First-principles data

amorphous InGaO_x (In/Ga = 2/1), In atom (neighbours O at 2.07, 2.08, 2.19, 2.20 and 2.24 Å; nearest metal Ga at 3.28 Å; 2.59 Å from the defect) at an O vacancy (charge +2; the missing O was bonded to 2 In and 1 Ga; nearest metals Ga at 1.8 Å, In at 2.5 Å, In at 2.6 Å, In at 2.9 Å and In at 3.4 Å); LAK on r2SCAN geometries (remark: such values missed their lab check, which had only other elements; a learned potential made the glass; includes a lasting rearrangement of the glass); ¹¹⁵In quadrupolar coupling constant C_Q: 210 MHz; electric-field-gradient (EFG) asymmetry η: 0.81